Relaxed structures from a DFT study of N on O's site in Ga2O3 (C2/m); at a 3-fold site of O

They can include metastable forms, forms that only their symmetry keeps from distorting, and reference structures, such as a clean host or a free molecule. Many lattices were held, and may come from another functional. Learned potentials proposed many of the starting structures, and made any amorphous part.

A supercell with the defect (32 Ga, 1 N and 47 O atoms, net moment 1 μB), relaxed in r2SCAN:
80
Lattice="-7.5171 -1.5199 5.6388 -6.1283 7.5996 -0.0022 -4.7395 -7.5996 -5.6432" pbc="T T T"
O -8.833 -3.037 -5.297
Ga -6.939 -6.075 -4.59
Ga -6.945 -3.04 -4.596
O -5.03 -6.076 -4.271
O -11.161 -1.52 -4.261
Ga -4.034 -4.555 -3.978
Ga -10.161 -3.041 -3.984
Ga -10.164 0.002 -3.979
O -7.304 -7.603 -3.437
O -7.311 -4.559 -3.435
O -7.333 -1.529 -3.441
O -9.691 -6.087 -2.217
O -9.693 -3.044 -2.209
O -3.511 -1.533 -2.206
O -9.694 -0.002 -2.205
O -9.685 3.039 -2.208
Ga -6.832 -4.571 -1.664
Ga -12.96 -3.046 -1.662
Ga -6.842 -1.541 -1.666
Ga -12.963 -0.007 -1.666
Ga -6.845 1.542 -1.668
O -11.962 -4.564 -1.379
O -5.831 -3.058 -1.382
N -5.811 0.001 -1.362
O -11.964 1.511 -1.38
O -5.83 3.059 -1.392
O -11.97 -1.525 -1.35
Ga -10.055 -4.563 -1.054
Ga -10.057 -1.524 -1.051
Ga -10.052 -7.599 -1.05
Ga -3.921 -3.041 -1.045
Ga -3.885 0.003 -1.049
Ga -10.057 1.521 -1.05
O -8.169 -4.565 -0.358
O -14.291 -3.031 -0.351
O -8.18 -1.537 -0.355
O -14.292 -0.004 -0.353
O -8.179 1.531 -0.355
O -2.023 0.002 -0.349
O -8.156 4.554 -0.35
O -10.226 -6.078 0.342
O -16.356 -1.518 0.342
O -10.231 -3.04 0.35
O -4.071 -1.54 0.361
O -10.228 -0.004 0.35
O -4.07 1.541 0.359
O -10.225 3.039 0.352
Ga -8.338 -3.039 1.041
Ga -14.475 -1.519 1.049
Ga -8.338 0 1.032
Ga -14.465 1.522 1.041
Ga -8.332 3.039 1.042
Ga -8.328 6.072 1.05
O -6.395 -0.001 1.267
O -12.553 -4.555 1.38
O -6.427 -3.039 1.374
O -12.555 1.52 1.376
O -6.419 3.038 1.37
O -12.569 -1.517 1.459
Ga -11.546 -3.042 1.672
Ga -5.416 -1.526 1.652
Ga -11.547 0.008 1.671
Ga -5.415 1.523 1.651
Ga -11.556 3.042 1.661
O -8.703 -4.556 2.197
O -8.685 -1.513 2.197
O -14.852 0.011 2.195
O -8.68 1.514 2.196
O -8.691 4.554 2.209
O -11.027 0.019 3.431
O -11.064 3.046 3.431
O -11.081 6.086 3.425
Ga -8.217 -1.517 3.971
Ga -8.224 1.52 3.973
Ga -14.353 3.051 3.969
O -7.216 0.002 4.239
O -13.348 4.565 4.258
Ga -11.438 1.525 4.591
Ga -11.439 4.562 4.588
O -9.543 1.531 5.291

A supercell with the defect (32 Ga, 1 N and 47 O atoms, net moment 1 μB), relaxed in HSE06:
80
Lattice="-7.5171 -1.5199 5.6388 -6.1283 7.5996 -0.0022 -4.7395 -7.5996 -5.6432" pbc="T T T"
O -8.83 -3.037 -5.287
Ga -6.937 -6.075 -4.588
Ga -6.942 -3.041 -4.597
O -5.026 -6.077 -4.273
O -11.155 -1.521 -4.268
Ga -4.04 -4.556 -3.98
Ga -10.167 -3.042 -3.987
Ga -10.171 0.001 -3.981
O -7.279 -7.603 -3.435
O -7.286 -4.559 -3.434
O -7.305 -1.529 -3.441
O -9.717 -6.087 -2.219
O -9.717 -3.044 -2.211
O -3.539 -1.534 -2.209
O -9.716 -0.003 -2.207
O -9.71 3.038 -2.209
Ga -6.826 -4.571 -1.662
Ga -12.954 -3.045 -1.659
Ga -6.841 -1.545 -1.664
Ga -12.957 -0.007 -1.663
Ga -6.841 1.546 -1.665
O -11.967 -4.563 -1.373
O -5.838 -3.059 -1.375
O -11.974 -1.524 -1.351
N -5.816 0.001 -1.356
O -11.969 1.511 -1.375
O -5.837 3.061 -1.386
Ga -10.055 -7.599 -1.051
Ga -10.057 -4.564 -1.056
Ga -10.06 -1.524 -1.052
Ga -3.886 0.002 -1.051
Ga -10.06 1.521 -1.051
Ga -3.925 -3.041 -1.045
O -8.171 -4.566 -0.369
O -14.294 -3.031 -0.362
O -8.182 -1.537 -0.364
O -14.295 -0.004 -0.365
O -2.027 0.002 -0.36
O -8.181 1.531 -0.363
O -8.16 4.554 -0.36
O -10.223 -6.078 0.353
O -10.227 -3.041 0.359
O -16.352 -1.518 0.354
O -4.069 -1.541 0.373
O -10.225 -0.004 0.36
O -4.068 1.54 0.369
O -10.222 3.039 0.363
Ga -8.335 -3.039 1.042
Ga -14.47 -1.519 1.049
Ga -8.336 0.001 1.036
Ga -14.461 1.523 1.041
Ga -8.329 3.039 1.044
Ga -8.325 6.071 1.053
O -6.393 -0.001 1.27
O -12.547 -4.556 1.375
O -6.421 -3.039 1.369
O -12.561 -1.518 1.442
O -12.549 1.52 1.369
O -6.414 3.038 1.365
Ga -5.423 -1.525 1.65
Ga -5.421 1.522 1.648
Ga -11.552 -3.043 1.668
Ga -11.553 0.007 1.667
Ga -11.562 3.042 1.659
O -8.677 -4.555 2.199
O -8.661 -1.513 2.199
O -14.822 0.011 2.197
O -8.656 1.515 2.199
O -8.665 4.554 2.212
O -11.055 0.019 3.428
O -11.09 3.046 3.43
O -11.107 6.086 3.424
Ga -8.21 -1.516 3.974
Ga -8.217 1.521 3.977
Ga -14.348 3.052 3.972
O -7.222 0.003 4.251
O -13.354 4.566 4.263
Ga -11.442 1.525 4.59
Ga -11.443 4.562 4.587
O -9.546 1.531 5.281

A supercell with the defect (32 Ga, 1 N and 47 O atoms, net moment 1 μB), relaxed in PBEsol:
80
Lattice="-7.5171 -1.5199 5.6388 -6.1283 7.5996 -0.0022 -4.7395 -7.5996 -5.6432" pbc="T T T"
O -8.833 -3.035 -5.298
Ga -6.938 -6.074 -4.587
Ga -6.943 -3.038 -4.593
O -5.028 -6.076 -4.274
O -11.159 -1.521 -4.259
Ga -4.036 -4.554 -3.977
Ga -10.162 -3.042 -3.984
Ga -10.167 0.002 -3.978
O -7.309 -7.603 -3.437
O -7.316 -4.557 -3.435
O -7.34 -1.528 -3.439
O -9.688 -6.089 -2.218
O -9.691 -3.045 -2.209
O -3.5 -1.535 -2.205
O -9.691 -0.003 -2.206
O -9.681 3.039 -2.209
Ga -6.832 -4.567 -1.666
Ga -12.96 -3.045 -1.662
Ga -6.834 -1.533 -1.665
Ga -12.963 -0.005 -1.666
Ga -6.833 1.535 -1.666
O -11.966 -4.564 -1.38
O -5.833 -3.056 -1.382
O -11.967 1.513 -1.382
O -5.831 3.06 -1.393
O -11.976 -1.524 -1.343
N -5.808 0.001 -1.348
Ga -10.054 -7.6 -1.051
Ga -10.058 -4.565 -1.057
Ga -10.059 -1.525 -1.055
Ga -3.892 0.003 -1.053
Ga -10.058 1.522 -1.055
Ga -3.923 -3.042 -1.046
O -8.169 -4.566 -0.358
O -14.292 -3.029 -0.35
O -8.181 -1.538 -0.357
O -14.293 -0.005 -0.351
O -8.179 1.53 -0.357
O -2.026 0.002 -0.348
O -8.155 4.552 -0.349
O -10.227 -6.079 0.341
O -10.233 -3.04 0.35
O -16.358 -1.518 0.342
O -10.231 -0.004 0.349
O -4.069 -1.545 0.363
O -4.068 1.544 0.36
O -10.225 3.038 0.352
Ga -8.337 -3.04 1.041
Ga -8.34 0 1.029
Ga -14.464 1.522 1.044
Ga -8.33 3.038 1.043
Ga -14.475 -1.519 1.055
Ga -8.326 6.071 1.053
O -6.388 -0.002 1.246
O -12.55 -4.553 1.382
O -6.424 -3.04 1.374
O -12.552 1.519 1.377
O -6.416 3.037 1.369
O -12.569 -1.517 1.474
Ga -11.544 -3.043 1.676
Ga -5.415 -1.529 1.651
Ga -11.545 0.008 1.674
Ga -5.413 1.524 1.651
Ga -11.557 3.041 1.663
O -8.709 -4.556 2.196
O -8.689 -1.512 2.194
O -14.857 0.011 2.198
O -8.682 1.512 2.193
O -8.695 4.553 2.21
O -11.016 0.021 3.432
O -11.057 3.047 3.431
O -11.079 6.087 3.424
Ga -8.22 -1.517 3.969
Ga -8.225 1.519 3.971
Ga -14.353 3.049 3.967
O -7.219 0.001 4.232
O -13.353 4.565 4.257
Ga -11.439 1.526 4.59
Ga -11.443 4.563 4.585
O -9.542 1.533 5.292

A supercell with the defect (32 Ga, 1 N and 47 O atoms, net moment 1 μB), relaxed in RPBE:
80
Lattice="-7.5171 -1.5199 5.6388 -6.1283 7.5996 -0.0022 -4.7395 -7.5996 -5.6432" pbc="T T T"
O -8.844 -3.036 -5.311
Ga -6.947 -6.074 -4.58
Ga -6.953 -3.038 -4.585
O -5.035 -6.075 -4.262
O -11.168 -1.521 -4.241
Ga -4.029 -4.553 -3.974
Ga -10.155 -3.042 -3.981
Ga -10.161 0.002 -3.975
O -7.358 -7.602 -3.43
O -7.367 -4.557 -3.429
O -7.392 -1.529 -3.434
O -9.637 -6.089 -2.223
O -9.643 -3.046 -2.214
O -3.45 -1.535 -2.21
O -9.643 -0.002 -2.211
O -9.632 3.04 -2.214
Ga -6.838 -4.567 -1.669
Ga -12.967 -3.045 -1.665
Ga -6.841 -1.533 -1.67
Ga -12.969 -0.006 -1.669
Ga -6.841 1.536 -1.672
O -11.959 -4.565 -1.394
O -5.826 -3.056 -1.395
O -11.969 -1.524 -1.351
N -5.798 0.001 -1.382
O -11.959 1.513 -1.396
O -5.824 3.059 -1.408
Ga -10.045 -7.6 -1.058
Ga -10.049 -4.565 -1.064
Ga -3.914 -3.041 -1.054
Ga -10.05 -1.525 -1.063
Ga -3.883 0.003 -1.063
Ga -10.049 1.522 -1.061
O -8.159 -4.566 -0.345
O -14.281 -3.029 -0.336
O -8.169 -1.537 -0.346
O -14.282 -0.005 -0.337
O -2.013 0.002 -0.334
O -8.167 1.53 -0.345
O -8.144 4.553 -0.335
O -10.238 -6.079 0.328
O -10.243 -3.04 0.337
O -16.37 -1.518 0.328
O -4.081 -1.541 0.348
O -10.241 -0.005 0.336
O -4.081 1.541 0.345
O -10.235 3.038 0.339
Ga -8.345 -3.041 1.048
Ga -8.346 0 1.038
Ga -14.486 -1.519 1.063
Ga -14.472 1.521 1.051
Ga -8.338 3.039 1.052
Ga -8.336 6.073 1.06
O -6.396 -0.002 1.264
O -12.558 -4.552 1.396
O -6.432 -3.04 1.389
O -12.559 1.518 1.39
O -6.423 3.037 1.384
O -12.579 -1.517 1.5
Ga -11.537 -3.042 1.68
Ga -5.41 -1.528 1.656
Ga -11.538 0.008 1.678
Ga -5.408 1.522 1.655
Ga -11.55 3.04 1.666
O -8.756 -4.557 2.202
O -8.738 -1.514 2.199
O -14.91 0.012 2.203
O -8.733 1.514 2.199
O -8.745 4.555 2.216
O -10.965 0.022 3.426
O -11.007 3.046 3.425
O -11.027 6.086 3.419
Ga -8.226 -1.518 3.965
Ga -8.233 1.519 3.968
Ga -14.361 3.049 3.964
O -7.21 0.001 4.209
O -13.345 4.564 4.245
Ga -11.43 1.525 4.582
Ga -11.433 4.562 4.578
O -9.532 1.532 5.306
